Simulation summary

According to ωB97M-V/SMD//B3LYP-D4, H2F3⁻-mediated Si–O bond scission in the SiO2 model cluster Si(OH)F2-OSi(OH)3 in water (3 further explicit waters, etchant at 1 mol/L, associative path) (remark: this method missed its lab check) has a ΔE(IM3, adduct) relative to separated reactants of -124.9 kJ/mol, an electronic energy change from the separated reactants to the fourth transition state (transfer of hydrogen) of -112.4 kJ/mol, a relative electronic energy of intermediate 4 (adduct, separated reactants = 0) of -115.3 kJ/mol, an electronic energy of the fifth transition state relative to the separated reactants (Si-O breaks and H transfer) of -95.6 kJ/mol and an E_elec(PC) rel. to isolated reactants of -103.4 kJ/mol.